Calculated properties

Calculations on an adlayer of NO on Al-terminated γ-TiAl(110) (1.37 nm² cell) with r²SCAN+rVV10//rev-vdW-DF2 (remark: not checked against measurements; the slab's lower magnetic state isn't used) yield an E$_{ads}$ per adsorbate at 0.7 nm⁻² (average, negative = bound) of -3.88 eV and an E$_{ads}$ per adsorbate at 2.9 nm⁻² (average, negative = bound) of -3.66 eV.